crystal & case & theory & remark & conduction band minimum below the vacuum level [eV] \\
\hline
ordered GaTe₀.₅Se₀.₅ & nanosheet, uniaxial ε = +1.5% along the shortest lattice translation & HSE06 & doubtful & 4.2 \\
Se₂W & nanosheet & PBE & - & 3.5 \\
GaSbSeTe₂ & nanosheet & rSCAN & doubtful & 4.7 \\
SSeV & nanosheet, both in-plane lattice constants changed by -0.5% & PBE+U & doubtful & 6.2 \\
WS2 & sheet & HSE06 & - & 4.0 \\
ordered HgCl₀.₅Br₁.₅ & nanosheet & PBE+D3(BJ) & doubtful: it relaxed to a cell whose proportions differ from the given one's by over 8% & 4.4 \\
CaO₄Sn₃ & nanosheet, both in-plane lattice constants changed by +2% & r2SCAN & doubtful & 3.0 \\
BiSbSe3 & sheet & PBEsol & doubtful & 5.2 \\
I₂Ni & nanosheet & PBEsol & not the ground state & 4.9 \\
OPb & nanosheet, -1.2% in-plane uniaxial strain perpendicular to the shortest lattice vector & HSE03 & - & 1.8 \\
GdLaBr6 & sheet, on the lattice of GdYBr6 & PBE & - & 5.1 \\
SeTeZr & nanosheet & PBEsol & doubtful & 5.2 \\
ordered Hg₀.₅Zn₀.₅Cl₂ & nanosheet, lattice parameters set to HgZnBr₄ values & PBE & - & 5.2 \\
W2S3Se & sheet, +0.5% uniaxial strain along a shortest lattice vector & PBE0@PBE & doubtful & 2.9 \\
Te₂W & nanosheet, +0.8% in-plane uniaxial strain perpendicular to the shortest lattice vector & HSE06@PBE & doubtful: the step to a band edge, which was taken from another method's bands, may not hold here & 3.1 \\
Ga₂In₂SSe₃ & nanosheet, both in-plane lattice constants changed by +1.2% & HSE06@PBE & doubtful & 4.3 \\